DFT results

* VMo2AlC2 [P63/mmc], on the lattice of TiMo2AlC2: hybrid DFT (HSE06) average DOS within approximately ±0.4 eV of the Fermi level 0.482 states/eV per atom
* RbCdBiF6 [P312, no. 149]: hybrid DFT (HSE06) calculated band gap 5.97 eV
* Sr4GeS5 [I4, no. 79], pressure: 4 GPa: hybrid DFT (HSE06) lowest Γ-point phonon frequency excluding acoustic modes (imaginary reported as negative) 46.63 1/cm
* WTaGe2Si2 [Cm]: DFT-PBEsol bulk modulus B_0 193 GPa